HSE06 + one-dimensional multiphonon theory gives the vacancy-S pair (V_Si–S_C) in 4H-carborundum [No. 186] (hexagonal C site plus cubic (k) Si site, M(q = -1) = 1 μ_B, M(q = -2) = 0 μ_B) (remark: the carrier changes its orbital on the way; from an extrapolated curve; other routes probably dominate; such values missed their lab check badly, and real capture can be far faster) a direct multiphonon-emission cross section for valence-band hole capture at 300 K, q = -2 of 7.1e-24 cm², a direct multiphonon-emission cross section for valence-band hole capture at 150 K, q = -2 of 6.5e-24 cm², a direct multiphonon-emission cross section for valence-band hole capture at 450 K, q = -2 of 2e-23 cm², a direct multiphonon rate coefficient for hole capture at T = 300 K into the defect with initial charge q = -2 of 6.5e-17 cm³/s and an Ea of the hole-capture cross-section σp(T) around 300 K (initial charge state q = -2) of 0.04 eV.

HISS + one-dimensional multiphonon theory with HSE06 coupling predicts that Sc on Al's site in alpha-Al2O3 [R-3c] (net spin 0 μB at charge 0 and 1 μB at charge -1) (remark: the carrier changes its orbital on the way; from an extrapolated curve; such values missed their lab check badly, and real capture can be far faster) has a σn (direct multiphonon, 300 K, q = 0) of 2.2e-14 cm².